Simulation summary

- (2×1) oxygen-covered W(110) surface (½ ML in threefold sites), HfCl4 adsorbed on a full inhibitor layer of butanethiol (bound by BuSH → C4H9S* + ½ H2; 5.3 per nm²), 1.70 nm² cell: r2SCAN+rVV10 minimum Hf(molecule)–H(inhibitor) distance 3.02 Å, z-position of the precursor Hf relative to the top heavy atom of the undisturbed layer 2.4 Å, net Bader charge on the adsorbed molecule 0.01 e
- (0001) facet of wurtzite-type ZnO bearing 5.6 bridging hydroxyl (OH) groups per square nanometer, HfCl4 adsorbed on a full inhibitor layer of butanethiol (bound by BuSH + OH* → C4H9S* + H2O; 5.5 per nm²), 1.44 nm² cell: r2SCAN+rVV10 (remark: the polar slab has an unscreened field) minimum Hf(molecule)–H(inhibitor) distance 2.90 Å, z-position of the precursor Hf relative to the top heavy atom of the undisturbed layer 3.1 Å, net Bader charge on the adsorbed molecule 0.00 e
- bare Ru(0001), HfCl4 adsorbed on a full inhibitor layer of butylsilane (bound by SiH3(nBu) → SiC4H10* + H2; 6.3 per nm²), less one molecule per cell,, 1.57 nm² cell: r2SCAN+rVV10 (remark: the reference layer relaxed to a lower form) minimum Hf(molecule)–H(inhibitor) distance 2.94 Å, z-position of the precursor Hf relative to the top heavy atom of the undisturbed layer 2.5 Å, net Bader charge on the adsorbed molecule 0.00 e
- clean Cu(111), (cyclopentadienyl)tris(dimethylamido)hafnium adsorbed on a full inhibitor layer of octylphosphonic acid (bound by OctPO3H2 → PC8H18O3* + ½ H2; 5.4 per nm²), 1.48 nm² cell: r2SCAN+rVV10 minimum Hf(molecule)–H(inhibitor) distance 3.40 Å, z-position of the precursor Hf relative to the top heavy atom of the undisturbed layer 4.0 Å, net Bader charge on the adsorbed molecule 0.01 e
- amorphous HfO2 with 6.7 OH per nm², (cyclopentadienyl)tris(dimethylamido)hafnium adsorbed on a full inhibitor layer of trimethoxy(phenyl)silane (bound by SiPh(OMe)3 + H* → SiC8H11O2* + CH4O; 2.5 per nm²), less one molecule per cell,, 1.19 nm² cell: r2SCAN+rVV10 (remark: one patch of a glass that a learned potential made; the reference layer relaxed to a lower form) minimum Hf(molecule)–H(inhibitor) distance 3.24 Å, z-position of the precursor Hf relative to the top heavy atom of the undisturbed layer 0.1 Å, net Bader charge on the adsorbed molecule 0.02 e